According to DFT (r2SCAN), VW3Cr4 [P4/mmm] has a unit cell dimension a of 2.989 Å and a lattice parameter c of 11.92 Å.